Simulation summary

the fourth transition state in the aqueous cleavage of the Si-N bond of Si(NH2)3-NHSi(OH)3 (a cluster model of silicon nitride) by acid hydrolysis with H3O⁺, 3 further explicit waters, etchant at 1 mol/L, associative path; at this point: 3 H transfers; ωB97M-V/SMD//B3LYP-D4; Wiberg bond index of the Si–N bond to the leaving group 0.67; IAO net charge q(Si) of the central atom 1.74 e; IAO charge on the leaving N -1.17 e
α-quartz silica [P3_221, #154], V_O–P_Si, charge -1, C1 symmetry, local vibrational mode: the highest of 2, mostly of atoms other than the defect's P, in a phonon gap; r2SCAN; normalised kinetic energy distribution (KED) weight of the O atom contributing less to the mode out of 2 nearby 0.06
electron-induced dipolar dissociation of gaseous TeF3 into F⁻ and TeF2⁺; PBE0-D3(BJ)//ωB97X-D3(BJ) (remark: not checked against measurements); thermochemical onset at 0 K 9.23 eV
Ca and Ge co-doped wurtzite GaN (25% and 25% of cation sites, respectively), relaxed lattice parameters and positions (zero stress), one Ga24Ca12Ge12N48 SQS, no configurational averaging; r2SCAN+rVV10 (remark: this method missed its lab check); high-frequency relative permittivity ε_∞ perpendicular to c 5.69; ε_∞,∥ 5.75
wurtzite AlN with 8.33% B on the cation sublattice, the B atoms occupying only every other basal plane, zero stress, Al44B4N48 supercell, homogeneous polarization switching via the layered hexagonal phase; LDA (remark: not checked against measurements); polarization switching barrier 238.6 meV per formula unit; energy of the switched state relative to the initial state, with the dopant sites unchanged 0.0 meV per formula unit
hydroxylated MgO(111), with 13.1 bridging OH per nm², O atom (in C2F3O2; bonded to C, and to 3 Mg of the surface) of the adsorbed product of the step OH* + CF3COOH → O2CCF3* + H2O, coverage 1.09 per nm²; r2SCAN+rVV10 (remark: the product may have lower forms); internuclear distance of the oxygen-carbon bond 1.28 Å; smallest r(O–Mg) to a substrate atom 2.22 Å; O-Mg bond length to surface (max) 2.27 Å; vertical distance above the highest heavy atom of the adsorbate-free surface 0.3 Å
aqueous Ge-O scission with HF2⁻ as the etching species (GeCl3-OGeH3 cluster for GeO2), 3 added explicit waters, c(etchant) = 1 mol/L, along the associative path; ωB97M-V/C-PCM//B3LYP-D4 (remark: this method missed its lab check; rough, as its top isn't a saddle); activation free energy at 25 °C (largest rise from the reactants or any earlier minimum) 50.0 kJ mol⁻¹; log10 of the per-bond transition state theory rate in s⁻¹ at 25 °C in 1 M etchant 4.0
the gas-phase abstraction MoO2Cl2 + CH3 → MoO2Cl + CH3Cl; CCSD(T)//ωB97X-D3(BJ) (remark: the same calculation in ωB97M-V missed its lab check on transition metals' reaction enthalpies); molar reaction enthalpy Δ_rH at T = 298 K 62.3 kJ mol⁻¹